crystal, space group, case, method, remark, N(E) within ~0.4 eV of EF [states/eV per atom]
orthorhombic PtZrGe, Pnma, -, DFT (r2SCAN), "doubtful: the average over energy may be far from the value at the Fermi level itself, and can even change the other way", 0.240
tetragonal Rh2MgSrGe2, P4mm, "substitutional As on the Ge site (site 1 of 2), on 1 of 8 sublattice sites", DFT (PBEsol), -, 0.412